initially clean Au(111) after adsorption of 10.3 Cl atoms per nm², removal of one surface atom as AuCl2(g), surface unit cell of 0.87 nm² | rev-vdW-DF2//r2SCAN+rVV10 (remark: not checked against measurements; a rebuilt layer, which a real surface needn't reach; an upper bound) | removal energy at the easiest site found, with any ligands taken from the surface 1.57 eV
4H-SiC(000-1) slab whose top C atoms each carry one H, after adsorbing 6.1 HF per nm², removal of one surface atom as SiF3(g), surface unit cell of 0.98 nm² | HSE06//r2SCAN+rVV10 (remark: not checked against measurements; a rebuilt layer, which a real surface needn't reach; an upper bound; on the hexagonally stacked one of this polytype's two terraces) | removal energy at the easiest site found, with any ligands taken from the surface 3.52 eV
Ge(111), with one Cl on each top Ge atom, after adsorbing 1.6 O per nm², removal of one surface atom as GeO(g), 1.25 nm² cell | RPBE//r2SCAN+rVV10 (remark: not checked against measurements; a rebuilt layer, which a real surface needn't reach; an upper bound) | removal energy at the easiest site found, with any ligands taken from the surface 1.39 eV
originally adsorbate-free (111) facet of bixbyite Y2O3 after an uptake of 9.3 HBr per nm², removal of one surface atom as H2O(g), surface unit cell of 1.94 nm² | RPBE//r2SCAN+rVV10 (remark: not checked against measurements; a rebuilt layer, which a real surface needn't reach; an upper bound) | removal energy at the easiest site found, with any ligands taken from the surface 0.29 eV
originally adsorbate-free Si(100) with buckled dimer rows in p(2×2) order, with 0.8 S nm⁻² added by adsorption, removal of one surface atom as SiS(g), surface unit cell of 1.18 nm² | rev-vdW-DF2//r2SCAN+rVV10 (remark: not checked against measurements; an upper bound) | removal energy at the easiest site found, with any ligands taken from the surface 4.20 eV
initially bare hexagonal La2O3(0001), after adsorbing 5.8 HF per nm², removal of one surface atom as H2O(g), 1.20 nm² cell | RPBE//r2SCAN+rVV10 (remark: not checked against measurements; a rebuilt layer, which a real surface needn't reach; an upper bound) | removal energy at the easiest site found, with any ligands taken from the surface 1.51 eV
rearranged form of bare C54-TiSi2(001), after adsorbing 11.5 Br per nm², removal of one surface atom as TiBr4(g), surface unit cell of 1.57 nm² | RPBE//r2SCAN+rVV10 (remark: not checked against measurements; a rebuilt layer, which a real surface needn't reach; an upper bound) | removal energy at the easiest site found, with any ligands taken from the surface -1.06 eV